Computed values

Compound, Case, Functional, Remark, Lower limit of log10 of the uptake rate on H-terminated Si over that on HfO2 (350 °C), Upper limit of log10 of the uptake rate on H-terminated Si over that on HfO2 (350 °C)
H-passivated Si(100)-2×1 surface (one H per dimer atom) relative to amorphous HfO₂ with 6.7 OH groups per nm², "initial uptake of tetrakis(dimethylamido)hafnium after the inhibitor butylphosphonic acid (100 Pa; a layer with a one-molecule gap in each cell wherever it stays), gas-phase precursor at a pressure of 10 Pa", transition-state theory on optB88-vdW//r2SCAN+rVV10 (no better than guessing on published processes), "r2SCAN+rVV10 missed its lab check on sticking probabilities; first steps on ideal surfaces, not a film's selectivity; one patch of a glass that a learned potential made; the limits are for a further step that takes 1 s or no time; this approach missed its lab check on selectivity; uptake on HfO2 may be too high", -13.7, -12.1